According to r²SCAN, tetragonal Cu4MnS5 (100) (I-4, No. 82) (12.1 Å film) has a density of states within about 0.2 eV of the Fermi level of 0.613 states/eV per atom, a spin polarisation near the Fermi level of 30.11 % and a largest spin moment on one atom of 3.636 μB.
According to r2SCAN+rVV10, Ca2MnAlO5 (Cm) has a density of states within about 0.4 eV of the Fermi level of 0.072 states/eV per atom, a spin polarisation near the Fermi level of 100 % and a largest spin moment on one atom of 3.461 μB.
According to r²SCAN, SnC (P3m1) has a lattice constant a of 3.569 Å and a lattice constant c of 14.59 Å.
At the r2SCAN+D3(BJ) level, trigonal Zn2Cu2Ca3Sb4 (P-3m1, No. 164) shows a density of states within about 0.4 eV of the Fermi level of 0.069 states/eV per atom.
At the HISS level, orthorhombic MoTiHf2N2 (Amm2, No. 38) shows a density of states within about 0.2 eV of the Fermi level of 0.306 states/eV per atom.
According to PBEsol+D3, a neutral Se vacancy (site 2 of 2) in Cd4Se3Te (Amm2) (32-atom cell) has a computed widest gap near the Fermi level of 0.905 eV and a computed gap between filled and empty levels of 0.905 eV.
According to GGA-PBEsol, a neutral Al-on-Na antisite in NaAlSi (P4/nmm) (24-atom cell) has a density of states within about 0.4 eV of the Fermi level of 0.213 states/eV per atom.
According to DFT-LDA, a rhodium dopant on an iridium site (Rh_{Ir}) in cubic InIrY4 (F-43m, No. 216) (1 in 4) (remark: doubtful: it includes the strain energy of another functional's geometry) has a substitution energy of 0.14 eV.
At the HSE level, monoclinic AgScF4 (010) (P21/c, No. 14) (5.2 Å film) shows a computed smallest direct gap of 5.312 eV.
At the GGA-PBEsol level, the (010) surface plane of orthorhombic ZrGe (zirconium monogermanide) (Cmcm, No. 63) (20.1 Å film) shows a work function of 3.46 eV.
According to DFT-LDA, neutral selenium on the tungsten site (Se_{W}) (site 2 of 3) in monoclinic W3TaS5Se3 (Cm, No. 8) (24-atom cell) has a density of states within about 0.4 eV of the Fermi level of 0.190 states/eV per atom.
At the HSE level, neutral indium on the magnesium site (In_{Mg}) in cubic BiInMg (F-43m, No. 216) (24-atom cell, from the pure elements) (remark: doubtful: it includes the strain energy of another functional's geometry) shows a defect formation energy of 0.78 eV.
At the GGA-PBEsol level, a neutral Sr vacancy in Sr2CaMoN4 (Pmn21) (32-atom cell) shows a net spin moment of the cell of 2 μB and a largest spin moment on one atom of 0.242 μB.
According to GGA-PBEsol, the (11-20) surface of Zr2NiAsP (P63/mmc) (5.7 Å film) has a work function of 4.18 eV.
According to GGA-PBEsol, a palladium dopant on a rhodium site (Pd_{Rh}) (site 2 of 3) in orthorhombic AgRh4La2As3 (C222, No. 21) (1 in 12) has a substitution energy of 0.33 eV.
At the GGA-PBEsol level, neutral gallium on the yttrium site (Ga_{Y}) (next to 1 O) in monoclinic GaAuY4O (P21/m, No. 11) (28-atom cell) shows a density of states within about 0.4 eV of the Fermi level of 0.526 states/eV per atom.